First-principles data

At the LAK on r2SCAN geometries level, an O atom (bonded to 1 In, 1 Ga and 2 Zn; 2.83 Å from the defect) at interstitial H (charge -1; as a hydroxyl; nearest metals Ga at 2.5 Å, In at 2.6 Å, In at 2.8 Å, In at 2.8 Å and In at 3.1 Å) in amorphous InGaZnO4 of low density (5.24 g/cm³) (remark: such values missed their lab check; a learned potential made the glass; metals trap two of the electrons, and in HSE06 such forms are almost never as stable as charge +1) shows an electric quadrupole coupling constant C_Q of the O-17 nucleus of 2.98 MHz.